Computed values

3C-SiC in F-43m, interstitial Si, net spin 1 μB at charge +1 and 0 μB at charge 0 / HISS (remark: one charge is never the lowest (negative U)) / configuration-coordinate difference ΔQ between the q = +1 and q = 0 equilibrium geometries: 0.73 amu^½ Å / largest atomic displacement between the +1 and 0 charge states: 0.06 Å
HfO2 in Pca21, aluminum-hydrogen pair (Al_Hf–H_i), charge 0, C1 symmetry, atom: the defect's H, with 1 O and 1 Hf as neighbours / r²SCAN / O–H–Hf bond angle: 143 degrees / H...O separation to the closest acceptor toward which the O-H bond is directed: 1.83 Å / O···O distance to the nearest acceptor that the O–H bond points toward: 2.73 Å / O-H···O angle to the nearest acceptor that the O-H bond points toward: 151 degrees
wurtzite AlN, germanium-nitrogen pair (Ge_Al–N_i), charge -2, Cs symmetry, local vibrational mode: the highest of 2, mostly of atoms other than the defect's N / RPBE at r2SCAN's lattice / harm. freq.: 1027 cm⁻¹
the aqueous oxidation of the Si-C bond of Si(OH)2F-CH2SiH3 (a cluster model of SiC or SiCO) by H2SO5, 3 further explicit waters, etchant at 1 mol/L, its parts already together, multistep oxidation / ωB97M-V/SMD//B3LYP-D4 (remark: this method missed its lab check; probably too high, as this functional overestimates saddles with a long O-O bond) / gas-phase electronic contribution to the activation free energy at 25 °C: 61.8 kJ mol⁻¹ / ΔΔG‡_solv (continuum model, 25 °C): 19.7 kJ mol⁻¹ / ZPE contribution to ΔG‡ at 25 °C: 0.3 kJ mol⁻¹ / thermal correction to ΔH‡ at 25 °C (ZPE not included): -3.9 kJ mol⁻¹ / entropic component of the activation free energy (−TΔS, 25 °C): 63.1 kJ mol⁻¹
wurtzite ZnO in P63mc, nitrogen at the oxygen position (N_O), q = +1, S = 2/2, without phonon–carrier scattering, n_def = 1×10²⁰ cm⁻³ / HSE06 (partly with r2SCAN force constants) + T-matrix and Boltzmann transport (remark: the same calculation in r2SCAN missed its lab check on dopants that give free carriers; the defect's scattering is probably a little low; leaves out scattering by the defect's spin or reorientation; from a small supercell, whose images affect the defect strongly) / phonon thermal conductivity normal to the c-axis at 300 K: 23.3 W/mK / lattice thermal conductivity along the c axis at 300 K: 27.7 W/mK
wurtzite GaN, iron at an interstitial site (Fe_i), q = +3, S = 5/2, without phonon–carrier scattering, orientational average / PBEsol (partly with r2SCAN force constants) + T-matrix and Boltzmann transport (remark: the same calculation in r2SCAN missed its lab check on dopants that give free carriers; the defect's scattering is probably a little low; leaves out scattering by the defect's spin or reorientation) / n_defect for a 10% reduction in κL at 300 K: 3.9e+18 cm^-3 / n_defect for a 50% reduction in κL at 300 K: 6.2e+19 cm^-3
gaseous Mn(OH)(acac), name: (acetylacetonato)(hydroxo)manganese / binary-encounter-Bethe (BEB) theory on Hartree-Fock orbitals with an ωB97M-V threshold (remark: not checked against measurements) / σ_ion (total, electron impact, 10 eV): 0.145 Å² / σ_ion (total, electron impact, 12 eV): 0.583 Å² / σ_ion (total, electron impact, 15 eV): 1.73 Å² / σ_ion (total, electron impact, 20 eV): 4.94 Å² / σ_ion (total, electron impact, 30 eV): 10.5 Å² / σ_ion (total, electron impact, 50 eV): 15.8 Å²
beta-Si3N4 in P63/m, interstitial Ta, net spin 1 μB at charge 0 and 0 μB at charge -1, in a metastable form at charge -1 / HSE06 + one-dimensional multiphonon theory (remark: one charge is never the lowest (negative U); other routes probably dominate; such values missed their lab check badly, and real capture can be far faster) / direct NMP electron capture cross section, 300 K, charge state 0: 4e-19 cm² / direct NMP electron capture cross section, 150 K, charge state 0: 5.7e-19 cm² / direct NMP electron capture cross section, 450 K, charge state 0: 3.3e-19 cm² / electron capture coefficient Cn at 300 K by direct multiphonon capture, initial charge state 0: 5.6e-12 cm³/s / Ea of the electron capture cross section around 300 K, defect initially in charge state 0: -0.01 eV
reaction SiF* → F* + Si* on Si-terminated ZrSi2(021) (axes c < a < b) / optB88-vdW//rev-vdW-DF2 (remark: not checked against measurements) / reaction energy at infinite separation of the adsorbed species: -0.04 eV
a-InGaO (In:Ga = 1:1), O atom (bonded to 3 In and 1 Ga; 2.42 Å from the defect) at an O vacancy (charge 0; the missing O was bonded to 1 In and 2 Ga; nearest metals In at 1.5 Å, Ga at 1.8 Å, Ga at 2.5 Å, Ga at 3.0 Å and Ga at 3.6 Å) / r²SCAN (remark: such values missed their lab check; a learned potential made the glass) / ¹⁷O NMR quadrupolar coupling parameter C_Q: 1.90 MHz / quadrupolar asymmetry: 0.80
decomposition of Si3H8* to SiH3SiH2SiH2* + H* over silicon-terminated tetragonal MoSi2(112) with preadsorbed chlorine (8.1 atoms/nm²), surface cell area 1.24 nm² / rev-vdW-DF2 (remark: this method missed its lab check on clean surfaces' barriers; the layer has a lower arrangement that the search missed; the surface itself rearranges; the layer rearranges into a higher form than its reference, and a lower one may exist; may include a further rebuilding of the surface; it binds differently on the clean surface) / change in apparent activation energy relative to the clean surface, both measured from the gas phase: 1.35 eV
bare amorphous Al2O3, surface Al atom (bonded to 3 O, and to C of the adsorbate; level with the adsorbate-free surface's top heavy atom) beside reacted SiMe3(NMe2) (split into C4H12NSi (on Al and O) and CH3 (on Al)), coverage 0.90 per nm² / r2SCAN on r2SCAN+rVV10 geometries (remark: one small patch, and a learned potential made the glass; other products may be lower) / ground-state Bader charge of Al: 2.43 e / Bader charge on core-ionised Al, counting the hole's positive charge: 2.78 e
ZrHfO4 in Pc, silicon-oxygen pair (Si_Hf–O_i), polar orthorhombic phase, Hf and Zr in alternate (001) planes, charge -1, spin 1/2, about C1 symmetry, nucleus: Si with 6 O at 1.74 to 2.01 Å, part of the defect, 1.75 Å from the atom with the most spin / PBEsol on HSE06 geometries (remark: this charge is never the stable one; the isotropic part lacks core polarization) / isotropic HFCC of ²⁹Si: 15.8 MHz / axial component b of the ²⁹Si hyperfine tensor (A∥ = a + 2b): -0.94 MHz
anatase TiO2, aluminum at the titanium position (Al_Ti), μ_tot(q = 0) = 1 μB, μ_tot(q = -1) = 0 μB / HISS (remark: the same atoms are lower as another defect; the host also self-traps holes; such values missed their lab check) / optical ionization energy (vertical) for hole detrapping from charge 0: 3.13 eV
a-InGaZnO4 functionalized with OH at 6.9 groups/nm², C atom (in C8H19N2OW; bonded to N and 3 C; one of 2 alike) of the adsorbed product of the step O-W(NtBu)2(NMe2)* + H2O → O-W(NtBu)2(OH)* + HNMe2 (earlier: W(NtBu)2(NMe2)2 binds at O-H and loses NMe2 as HNMe2), areal coverage of 0.86 per square nanometer / r2SCAN ΔSCF on r2SCAN+rVV10 geometries (remark: not checked against measurements; one small patch, and a learned potential made the glass; the surface is metastable, as it has a lower form; the product may have lower forms) / core-level C 1s binding-energy shift (relative to C bonded to N and 3 C in gaseous W(NtBu)2(NMe2)2): -0.26 eV / initial-state part of the C 1s shift (relative to C bonded to N and 3 C in gaseous W(NtBu)2(NMe2)2): 0.53 eV / final-state (screening) part of the C 1s shift (relative to C bonded to N and 3 C in gaseous W(NtBu)2(NMe2)2): -0.79 eV
ZnMgSe2 in P-4m2, tantalum at the magnesium position (Ta_Mg), alloy with ordered site occupancies / r2SCAN+rVV10 with HSE06 band edges (remark: such peaks were too low in GaN) / PL peak position for radiative electron capture by the +2 charge state: 1.33 eV